Simulation summary

Crystal	Symmetry	Theory	Result
Zr3Ga2Ge3Te	No. 59	r2SCAN	volumetric mass density 7.20 g/cm³; energy relative to competing phases 29 meV atom⁻¹; cohesive energy E_c 4.77 eV atom⁻¹; total density of states (TDOS) at E_F 0.29 per eV per atom
WReC	No. 186	r2SCAN	volumetric mass density 17.66 g/cm³; energy relative to competing phases 132 meV atom⁻¹; cohesive energy E_c 7.69 eV atom⁻¹; total density of states (TDOS) at E_F 0.65 per eV per atom
La3NTe	No. 62	PBEsol	volumetric mass density 7.23 g/cm³; energy relative to competing phases 26 meV atom⁻¹; total density of states (TDOS) at E_F 0.63 per eV per atom
HfFe	No. 221	r2SCAN	volumetric mass density 12.66 g/cm³; energy relative to competing phases 61 meV atom⁻¹; cohesive energy E_c 5.64 eV atom⁻¹; total density of states (TDOS) at E_F 0.34 per eV per atom